Simulation summary

potassium niobate [Amm2], +0.75% [100]/[010] shear strain / DFT (PBEsol) / energy difference ΔE with respect to the unstrained lattice 0.206 meV per atom / τ_shear 0.683 GPa
ordered WS1.75Se0.25 [P3m1], (0001) in-plane biaxial strain of +2.4%, no out-of-plane cell relaxation / PET-OMat-S+D3(BJ) (machine-learned potential) / energy difference ΔE with respect to the unstrained lattice 16.95 meV per atom / average in-plane stress (σ_xx + σ_yy)/2 (tensile > 0) 6.077 GPa
ordered Mg0.6Zn0.4O [R-3m], +1.12% [1-100]/[11-20] shear strain / DFT (PBEsol) / energy difference ΔE with respect to the unstrained lattice 0.360 meV per atom / τ_shear 1.180 GPa
β-TaNO, uniaxial strain ε = -1.2% along [001] / PET-OMAD-S (machine-learned potential) / energy difference ΔE with respect to the unstrained lattice 1.981 meV per atom / uniaxial stress (tension positive) -4.878 GPa
CaZn4Cu [Cmmm], +1.5% biaxial strain in the (001) plane / PET-MAD-S 1.6 (machine-learned potential) / energy difference ΔE with respect to the unstrained lattice 2.811 meV per atom / average in-plane stress (σ_xx + σ_yy)/2 (tensile > 0) 1.737 GPa
ordered InGa0.5Al0.5O3 [P-6m2], (0001) in-plane biaxial strain of -4.5%, no out-of-plane cell relaxation / DFT (PBE) / energy difference ΔE with respect to the unstrained lattice 69.22 meV per atom / average in-plane stress (σ_xx + σ_yy)/2 (tensile > 0) -23.21 GPa
SnGeO4 [Pmn21], +1% biaxial strain in the (010) plane / vdW-DF-cx / energy difference ΔE with respect to the unstrained lattice 1.210 meV per atom / average in-plane stress (σ_xx + σ_yy)/2 (tensile > 0) 1.930 GPa
In2Ga5As2Sb5 [Cm], (100)-plane biaxial strain: -0.5% / PET-OMat-S (machine-learned potential) / energy difference ΔE with respect to the unstrained lattice 0.434 meV per atom / average in-plane stress (σ_xx + σ_yy)/2 (tensile > 0) -0.463 GPa
Sr6PbSnO2 [P4/mmm], uniaxial strain ε = +2% along [100] / MACE-MPA-0+D3(BJ) (machine-learned potential) / energy difference ΔE with respect to the unstrained lattice 2.586 meV per atom / uniaxial stress (tension positive) 1.523 GPa
ordered In0.5Al0.5P0.5Sb0.5 [Pmm2], uniaxial [100] strain of +2.25%, laterally clamped / DFT (PBEsol) / energy difference ΔE with respect to the unstrained lattice 4.380 meV per atom / uniaxial stress (tension positive) 2.287 GPa
Nb2CN [Imma], uniaxial strain ε = +1% along [100] / DFT (PBE) / energy difference ΔE with respect to the unstrained lattice 1.460 meV per atom / uniaxial stress (tension positive) 4.052 GPa
NbMnCoAl [F-43m], (001)-plane biaxial strain: -1.5% / MACE-MPA-0 (machine-learned potential) / energy difference ΔE with respect to the unstrained lattice 5.290 meV per atom / average in-plane stress (σ_xx + σ_yy)/2 (tensile > 0) -4.258 GPa
In5GaNAs5 [Cm], uniaxial strain ε = +1.5% along [001] / PET-OMat-S (machine-learned potential) / energy difference ΔE with respect to the unstrained lattice 1.121 meV per atom / uniaxial stress (tension positive) 0.912 GPa
TiGeO4 [Cmmm], (010)-plane biaxial strain: +0.5% / rigid-ion Morse (force field) / energy difference ΔE with respect to the unstrained lattice 0.927 meV per atom / average in-plane stress (σ_xx + σ_yy)/2 (tensile > 0) 2.966 GPa
ordered Sn0.125Si0.875C [P3m1], (0001)-plane biaxial strain: -0.8% / GFN1-xTB (tight binding) / energy difference ΔE with respect to the unstrained lattice 2.299 meV per atom / average in-plane stress (σ_xx + σ_yy)/2 (tensile > 0) -4.063 GPa
GeSSe, 2D slab, +3% in-plane biaxial strain / PET-OMat-S (machine-learned potential) / energy difference ΔE with respect to the unstrained lattice 17.44 meV per atom / mean normal membrane stress (tension positive) 2.436 N/m
Ba3GeO5 [I4/mcm], (001) in-plane biaxial strain of +1.5%, no out-of-plane cell relaxation / DFT (PBE) / energy difference ΔE with respect to the unstrained lattice 3.144 meV per atom / average in-plane stress (σ_xx + σ_yy)/2 (tensile > 0) 1.989 GPa
titanium(III) phosphate [Cmcm], (010)-plane biaxial strain: +0.5% / DFT (PBEsol) / energy difference ΔE with respect to the unstrained lattice 0.327 meV per atom / average in-plane stress (σ_xx + σ_yy)/2 (tensile > 0) 1.284 GPa
ordered In0.5GaAl0.5O3 [Cm], (001)-plane biaxial strain: +1.6% / DFT (PBE) / energy difference ΔE with respect to the unstrained lattice 3.919 meV per atom / average in-plane stress (σ_xx + σ_yy)/2 (tensile > 0) 3.675 GPa
ordered YRe2Si0.5Ge0.5C [Amm2], (001)-plane biaxial strain: +0.8% / SevenNet-0 (machine-learned potential) / energy difference ΔE with respect to the unstrained lattice 1.202 meV per atom / average in-plane stress (σ_xx + σ_yy)/2 (tensile > 0) 1.501 GPa
ordered Ge0.125Si0.875 [R3m], (0001) in-plane biaxial strain of -2.25%, no out-of-plane cell relaxation / DFT (PBEsol) / energy difference ΔE with respect to the unstrained lattice 15.80 meV per atom / average in-plane stress (σ_xx + σ_yy)/2 (tensile > 0) -5.740 GPa
SrBaHf2O6 [P4/mmm], -1.5% uniaxial strain along [110], other dimensions held / DFT-LDA / energy difference ΔE with respect to the unstrained lattice 3.506 meV per atom / uniaxial stress (tension positive) -5.170 GPa
K4CdP2 [R-3m], uniaxial strain ε = -1.6% along [11-20] / DFT (PBEsol) / energy difference ΔE with respect to the unstrained lattice 0.736 meV per atom / uniaxial stress (tension positive) -0.421 GPa
CsKCl2 [R-3m], +1% biaxial strain in the (0001) plane / DFT (PBE) / energy difference ΔE with respect to the unstrained lattice 0.271 meV per atom / average in-plane stress (σ_xx + σ_yy)/2 (tensile > 0) 0.196 GPa
ordered Al0.5Ga0.5P0.75As0.25 [Pm], uniaxial strain ε = +0.8% along [100] / GFN1-xTB (tight binding) / energy difference ΔE with respect to the unstrained lattice 0.563 meV per atom / uniaxial stress (tension positive) 0.997 GPa
trigonal selenium [P3221], (11-20)-plane biaxial strain: -2% / PBE+D3(BJ) / energy difference ΔE with respect to the unstrained lattice 4.951 meV per atom / average in-plane stress (σ_xx + σ_yy)/2 (tensile > 0) -1.618 GPa
ordered Ta1.5Nb0.5O5 [Pm], +4.5% [100]/[001] shear strain / MACE-MPA-0+D3(BJ) (machine-learned potential) / energy difference ΔE with respect to the unstrained lattice 5.692 meV per atom / τ_shear 2.553 GPa
Ba2ZrTiO6 [P4/mmm], -2% uniaxial strain along [110] / PET-MAD-S 1.6 (machine-learned potential) / energy difference ΔE with respect to the unstrained lattice 4.443 meV per atom / uniaxial stress (tension positive) -5.215 GPa
BaPbZr2O6 [Pmm2], +1% uniaxial strain along [010], other dimensions held / SevenNet-0 (machine-learned potential) / energy difference ΔE with respect to the unstrained lattice 1.112 meV per atom / uniaxial stress (tension positive) 2.277 GPa
Pt6GaPb [P4/mmm], (100) in-plane biaxial strain of +1.5%, no out-of-plane cell relaxation / PET-OMat-S (machine-learned potential) / energy difference ΔE with respect to the unstrained lattice 8.348 meV per atom / average in-plane stress (σ_xx + σ_yy)/2 (tensile > 0) 5.157 GPa
Zr2FePt3 [R-3m], +3.6% [0001]/[1-100] shear strain / MACE-MPA-0 (machine-learned potential) / energy difference ΔE with respect to the unstrained lattice 4.573 meV per atom / τ_shear 2.378 GPa
NbW3C2N2 [Pmm2], (001)-plane biaxial strain: +2% / PET-OMat-S (machine-learned potential) / energy difference ΔE with respect to the unstrained lattice 20.64 meV per atom / average in-plane stress (σ_xx + σ_yy)/2 (tensile > 0) 14.97 GPa